Simulation summary

Within RPBE//r2SCAN+rVV10, the reaction 1/2 Br2(g) → Br(surface) on initially bare Mo(100), after adsorbing 7.6 Br per nm² (0.79 nm² cell) (remark: r2SCAN+rVV10 missed its lab check; r2SCAN+rVV10's magnetism here may be an artefact) is found to have a ΔE_r averaged over coverage from 0 to this value of -2.23 eV and a mean ΔE_rxn from 5.1 nm⁻² up to this coverage of -1.65 eV.
The reaction HBr(g) → HBr(surface, split or whole) on pristine MgO(100) after adsorption of 8.5 HBr/nm² (cell area 1.41 nm²) was studied in HSE06//r2SCAN+rVV10 (remark: not checked against measurements; a rebuilt layer, which a real surface needn't reach), where its mean ΔE_rxn from 5.7 nm⁻² up to this coverage equals -1.30 eV.
Within r2SCAN+rVV10, the reaction HBr(g) → HBr(surface, split or whole) on pristine GaN(10-10) after adsorption of 6.1 HBr/nm² (cell area 0.99 nm²) (remark: not checked against measurements) is found to have a ΔE_r averaged over coverage from 0 to this value of -3.00 eV and a mean ΔE_rxn from 4.1 nm⁻² up to this coverage of -2.25 eV.
Within r2SCAN+rVV10, the reaction 1/2 O2(g) → O(surface) on initially bare Pd(111), after adsorbing 1.3 O per nm² (0.79 nm² cell) (remark: this method missed its lab check; its electronic state is in doubt; r2SCAN+rVV10's magnetism here may be an artefact) is found to have a ΔE_r averaged over coverage from 0 to this value of -1.35 eV.
The reaction N(surface) + O2(g) → 2 O(surface) + 1/2 N2(g) on cubic TaN(100), initially unterminated, after 5.2 N/nm² were exchanged for 2 O each (cell area 0.77 nm²) was studied in rev-vdW-DF2//r2SCAN+rVV10 (remark: not checked against measurements; a rebuilt layer, which a real surface needn't reach; the slab may be too thin; the starting surface has a lower form), where its ΔE_r averaged over coverage from 0 to this value equals -6.89 eV.
Within rev-vdW-DF2//r2SCAN+rVV10, the reaction HI(g) → I(surface) + 1/2 H2(g) on bare Al(100) following iodine adsorption, 3.1 × 10¹⁴ cm⁻² I added (cell area 1.27 nm²) (remark: r2SCAN+rVV10 missed its lab check; a rebuilt layer, which a real surface needn't reach) is found to have a ΔE_r averaged over coverage from 0 to this value of -1.41 eV.
The reaction H(surface) + 1/2 Br2(g) → Br(surface) + 1/2 H2(g) on diamond(100)-(2×1), with one H on each dimer atom, after replacing 7.9 H per nm² by Br (cell area 1.01 nm²) was studied in RPBE//r2SCAN+rVV10 (remark: r2SCAN+rVV10 missed its lab check on metals), where its ΔE_r averaged over coverage from 0 to this value equals 0.82 eV.
Within RPBE//r2SCAN+rVV10, the reaction H(surface) + 1/2 I2(g) → I(surface) + 1/2 H2(g) on Si(110), with one H on each top Si atom, after replacing 0.8 H per nm² by I (1.25 nm² cell) (remark: r2SCAN+rVV10 missed its lab check on metals) is found to have a ΔE_r averaged over coverage from 0 to this value of -0.55 eV.
The reaction 1/2 H2(g) → H(surface) on 4H polytype SiC(11-20), adsorbed H coverage 14.9 nm⁻² on the initially clean surface (cell area 1.07 nm²) was studied in HSE06//r2SCAN+rVV10 (remark: r2SCAN+rVV10 missed its lab check on metals), where its ΔE_r averaged over coverage from 0 to this value equals -1.31 eV and its mean ΔE_rxn from 11.2 nm⁻² up to this coverage equals -1.33 eV.
The reaction HCl(g) → Cl(surface) + 1/2 H2(g) on initially bare Rh(100), after adsorbing 20.9 Cl per nm² (1.15 nm² cell) was studied in RPBE//r2SCAN+rVV10 (remark: r2SCAN+rVV10 missed its lab check; a rebuilt layer, which a real surface needn't reach; r2SCAN+rVV10's magnetism here may be an artefact), where its ΔE_r averaged over coverage from 0 to this value equals 0.18 eV.
The reaction 1/2 S2(g) → S(surface) on bare Ir(100) following sulfur adsorption, 0.9 × 10¹⁴ cm⁻² S added (cell area 1.18 nm²) was studied in rev-vdW-DF2//r2SCAN+rVV10 (remark: r2SCAN+rVV10 missed its lab check), where its ΔE_r averaged over coverage from 0 to this value equals -3.54 eV.
Within HSE06//r2SCAN+rVV10, the reaction O(surface) + F2(g) → 2 F(surface) + 1/2 O2(g) on initially clean α-Al2O3(1-102) after 1:2 replacement of oxygen by fluorine (1.6 O nm⁻² replaced) (cell area 1.22 nm²) (remark: not checked against measurements; a rebuilt layer, which a real surface needn't reach) is found to have a ΔE_r averaged over coverage from 0 to this value of -5.20 eV.
Within HSE06//r2SCAN+rVV10, the reaction O(surface) + H2S(g) → S(surface) + H2O(g) on initially bare bixbyite Y2O3(111), after replacing 1.5 O per nm² by S (1.94 nm² cell) (remark: not checked against measurements) is found to have a ΔE_r averaged over coverage from 0 to this value of -0.33 eV and a mean ΔE_rxn from 0.5 nm⁻² up to this coverage of -0.29 eV.
The reaction O(surface) + 2 HF(g) → 2 F(surface) + H2O(g) on bare tetragonal SrTiO3(001), TiO2-ended, after 2.5 O per nm² were each replaced by 2 F (cell area 1.21 nm²) was studied in r2SCAN+rVV10 (remark: not checked against measurements), where its ΔE_r averaged over coverage from 0 to this value equals -2.55 eV and its mean ΔE_rxn from 0.8 nm⁻² up to this coverage equals -2.52 eV.
Within rev-vdW-DF2//r2SCAN+rVV10, the reaction O(surface) + 1/2 S2(g) → S(surface) + 1/2 O2(g) on initially bare α-MoO3(010), after replacing 5.4 O per nm² by S (cell area 1.29 nm²) (remark: not checked against measurements; the slab may be too thin) is found to have a ΔE_r averaged over coverage from 0 to this value of 1.51 eV.
Within rev-vdW-DF2//r2SCAN+rVV10, the reaction O(g) → O(surface) on bare ZrN(100) following oxygen adsorption, 28.6 × 10¹⁴ cm⁻² O added (cell area 0.84 nm²) (remark: not checked against measurements; a rebuilt layer, which a real surface needn't reach; the slab may be too thin) is found to have a ΔE_r averaged over coverage from 0 to this value of -6.25 eV.